trigonal Mg₂Cd₂S₃Se (P3m1, #156), Hg_Cd (next to 1 S and 3 Se), 1 out of 8 by evGW@r2SCAN => calculated max. energy gap near EF 2.435 eV, calculated E_LUMO − E_HOMO 2.435 eV
AlNbCN (P3m1), Mo substituting for Nb (next to 1 C and 4 N), 1 in 12 by DFT-LDA (remark: doubtful: it includes the strain energy of another functional's geometry) => substitutional energy 1.16 eV